## Y6FeIn2 (space group P-62m)
PBEsol+DMFT results
largest persistent d-electron local moment in the paramagnet: 0.563 Bohr magnetons
instantaneous d-shell moment (maximum over sites): 1.961 Bohr magnetons

## Cu7Al (space group R-3m), (11-20) surface, 3.9 Å film
DFT-r2SCAN results
surface energy per unit area: 1.68 J/m²

## Mg3S2Te (space group #8)
DFT (LDA) results
remark: doubtful: it includes the strain energy of another functional's geometry
E_f: -1.26 eV atom⁻¹

## CdSnBi2 intermetallic (space group #122), (110) surface, film thickness 4.7 Å
mBEEF results
remark: doubtful: it includes the strain energy of another functional's geometry
surface energy per unit area: 0.32 J/m²

## La2Ni4GeSb3 (space group #115), arsenic atom occupying an antimony lattice site (4-fold site), sublattice concentration 1/12
r2SCAN+rVV10 results
density of states within about 0.4 eV of the Fermi energy: 0.508 states/eV per atom

## Hf2PtS3Se3, neutral S vacancy (site 2 of 3) in a sheet, 27-atom cell
HISS+SOC results
remark: doubtful
electron affinity: 5.49 eV

## Hf2Pt2Se5Te3 (space group #6)
HSE06+D3(BJ) results
remark: doubtful: the average over energy may be far from the value at the Fermi level itself, and can even change the other way
density of states within about 0.4 eV of the Fermi energy: 0.102 states/eV per atom

## CaMgPd intermetallic (space group #62), (010) surface, film thickness 8.6 Å
DFT-PBEsol results
surface energy per unit area: 0.96 J/m²